[HSE06 on r²SCAN geometries] Ga2O3 in the amorphous phase, Ga atom (bonded to 5 O; 3.43 Å from the defect) at interstitial H (charge +1; as a hydroxyl; nearest metals Ga at 2.4 Å, Ga at 2.6 Å, Ga at 2.6 Å, Ga at 3.1 Å and Ga at 3.4 Å) (remark: such values missed their lab check; a learned potential made the glass; includes a lasting rearrangement of the glass): ⁷¹Ga C_Q = -14.0 MHz